DFT results

With LAK, we obtain for YTaN2O in No. 26 a hole mass (harmonic mean over directions) of 0.952 m_e.

Calculations on Zr3S5Te in P31m with r2SCAN+D3(BJ) yield a hole mass (harmonic mean over directions) of 0.714 m_e.

With TASK, we obtain for Ga2GeTe in No. 122 a hole mass (harmonic mean over directions) of 0.139 m_e.

Calculations on Ti4Rh4AsP3 in No. 215 with vdW-DF3-opt2 yield a hole mass (harmonic mean over directions) of 0.601 m_e and an energy of mixing from TiRhAs and TiRhP in the F-43m structure of 3.975 meV/atom.

With PBEsol, we obtain for ordered SrTe0.5Se2.5 in No. 35 a hole mass (harmonic mean over directions) of 0.448 m_e, a median energy of the optical transitions of 2.893 eV and an energy of mixing from SrTe3 and SrSe3 in the P-421m structure of -30.77 meV/atom.

Calculations on Li4HfTi3Rh4Pb4 in P-43m with EV93 (remark: doubtful) yield a hole mass (harmonic mean over directions) of 0.981 m_e.

With PBEsol, we obtain for Al2MoO6 in No. 136 a hole mass (harmonic mean over directions) of 1.713 m_e, a shear modulus (Hill average) of 125.8 GPa, a Young's modulus (Hill average) of 318.0 GPa, an elastic constant C11 of 303.8 GPa and an elastic constant C12 of 196.9 GPa.

Calculations on In2SiS2Se in No. 2 with r2SCAN+rVV10 yield a hole mass (harmonic mean over directions) of 0.724 m_e.

Calculations on Bi5SbTe9 in No. 8 with rev-vdW-DF2 (remark: doubtful: the gap is so narrow that the bands may be inverted) yield a hole mass (harmonic mean over directions) of 0.092 m_e.

With PBEsol+D3(BJ), we obtain for Ga2Te5 in No. 12 (remark: doubtful) a hole mass (harmonic mean over directions) of 0.491 m_e.

With LDA, we obtain for Cs4RbCuSb2 in No. 166 a hole mass (harmonic mean over directions) of 0.917 m_e.

Calculations on RbAgS3 in C2/c with PBEsol yield a hole mass (harmonic mean over directions) of 1.331 m_e.